Q: What does GAM give for trigonal RaInO6I (space group P312, No. 149)?
A: The calculated Eg (direct) is 2.061 eV.